When a neutral Sc vacancy (site 1 of 2) in Sc2InAl3N6 (Amm2) (24-atom cell, from the pure elements) is calculated with revTPSS (remark: doubtful: it includes the strain energy of another functional's geometry), the defect formation energy is 8.86 eV.
When the point defect V_Ru⁰ in Al4RhRu3 (Im-3m, no. 229) (relative to the pure elements, supercell of 32 atoms) is calculated with vdW-DF-cx (remark: doubtful: it includes the strain energy of another functional's geometry), the defect formation energy is 1.67 eV.
We ran DFT-r2SCAN on the point defect O_N in MoTaN (P4/nmm, no. 129) (1-in-8 replacement) and found that its energy of substitution is -0.85 eV.
When ZrBaS3 (P3m1, no. 156) is calculated with DFT-PBEsol, the E_f is -1.64 eV/atom.
We ran DFT-r2SCAN on a (100)-oriented Mo2Ta2CN surface (I-4m2, no. 119) (film 8.7 angstroms in thickness) and found that its γ_surf is 2.17 J/m2.
We ran rev-vdW-DF2 on a 2D slab of BiSnSbTe4 (R3m, no. 160) (1 layer thick) and found that its ionization energy is 5.17 eV.
We ran MACE-MPA-0 (machine-learned potential) on CdSeO4 (Cmcm, no. 63) and found that its E_f is -1.03 eV/atom. In experiments on CdSeO4 (phase not stated), the formation enthalpy is -633 kJ/mol (single crystal, 298 K).
We ran HSE06@PBE on a (001)-oriented rock-salt KF surface (film 10.6 angstroms in thickness) and found that its calculated band gap E_g is 7.16 eV. Experimentally, bulk KF (rocksalt, Fm-3m) has a band gap of 10.7 eV.